hybrid DFT (HSE06) predicts that ZnCa₃O₄ (space group Cmmm) ([001] axis strained uniaxially by -1.6%) has a calculated Eg^dir of 4.696 eV.
hybrid DFT (HSE06) gives Ti3RhCo2 (space group P4/mmm) a magnetization M of 0.41 Bohr magnetons per atom.
HSE06+D3 predicts that F (space group R-3m) (remark: without LO-TO splitting) has a highest-frequency Γ mode without LO–TO splitting of 1101 cm⁻¹.
DFT (PBEsol) predicts that ZnMgSe₂ (space group I4̄2d) has a bulk modulus B0 of 56 GPa.